{"formula": "the gas-phase reaction Ni(acac)2 → Ni(acac)(CH3) + CH3C(O)CHCO", "case": "acac: acetylacetonate", "xc": "ωB97M(2)//PBE0-D3(BJ)", "remark": "not checked against measurements; a ground state's spin is unsure", "reaction enthalpy at 298 K [kJ/mol]": 318.8}
{"formula": "gas-phase reaction TiBr3 → TiBr2 + Br", "xc": "optB88-vdW//PBE0-D3(BJ)", "remark": "not checked against measurements", "reaction enthalpy at 298 K [kJ/mol]": 394.9}
{"formula": "the gas-phase reaction Se(NEtMe)2 → Se(NHMe)(NEtMe) + C2H4", "xc": "ωB97M(2)//PBE0-D3(BJ)", "remark": "not checked against measurements", "reaction enthalpy at 298 K [kJ/mol]": 84.4}
{"formula": "gas-phase reaction LaI3 + H2O → LaI2(OH) + HI", "xc": "CCSD(T)//PBE0-D3(BJ)", "remark": "not checked against measurements", "reaction enthalpy at 298 K [kJ/mol]": 33.9}
{"formula": "gas-phase reaction SiH3OH → SiH2O + H2", "xc": "r2SCAN-D4//PBE0-D3(BJ)", "remark": "not checked against measurements", "reaction enthalpy at 298 K [kJ/mol]": 185.3}
{"formula": "gas-phase reaction SnEt4 + NH3 → SnEt3(NH2) + C2H6", "xc": "r2SCAN-D4//PBE0-D3(BJ)", "remark": "not checked against measurements", "reaction enthalpy at 298 K [kJ/mol]": -27.6}
{"formula": "gas-phase reaction AlH2(EtCp) → AlH + cyclo[C(CH2CH3)CHCH2CHCH]", "xc": "ωB97M-V//PBE0-D3(BJ)", "remark": "this method missed its lab check", "reaction enthalpy at 298 K [kJ/mol]": 201.1}
{"formula": "gas-phase reaction SiH3N(C(CH3)(NCH(CH3)2))(CH(CH3)2) → SiH3N(C(CH3)(NCH(CH3)2))(CHCH3) + CH3", "xc": "ωB97M(2)//PBE0-D3(BJ)", "remark": "not checked against measurements", "reaction enthalpy at 298 K [kJ/mol]": 327.2}